| crystal | space group | theory | DOS near E<sub>F</sub> (about ±0.2 eV) [states/eV per atom] |
|---|---|---|---|
| cesium indium telluride (CsInTe) | Cmcm, orthorhombic | HSE06 | 0.040 |